Computed values

hydroxylated monoclinic HfO2(001), with 7.6 bridging OH per nm², Hf atom (in C6H16HfN2; bonded to 2 N, and to 3 O of the surface) of the adsorbed product of the step O-H* + O-Hf(NEtMe)3* → (O)2Hf(NEtMe)2* + HNEtMe (earlier: Hf(NEtMe)4 binds at O-H and loses NEtMe as HNEtMe), coverage 0.95 per nm²
functional: r²SCAN on r²SCAN+rVV10 geometries
remark: the product may have lower forms
Hf Bader charge (ground state): 2.47 e
QTAIM charge of Hf in the presence of the core hole, including the hole's charge: 2.55 e
gain in QTAIM electron population of the adsorbate due to the core hole (exaggerates the charge transfer): 0.48